Simulation summary

At the r²SCAN+D3(BJ)-ATM level, Si substituting for Ga in Sc2Cu3Ga (R-3m) (1 in 4) shows a density of states within about 0.4 eV of the Fermi level of 0.658 states/eV per atom.
According to HSE06 hybrid DFT, Rh5Ge2Si (Pbam) has a density of states within about 0.4 eV of the Fermi level of 0.379 states/eV per atom.